Calculated properties

Al5PtPd2 in I4/mmm
functional: EAM (force field)
compression modulus: 129 GPa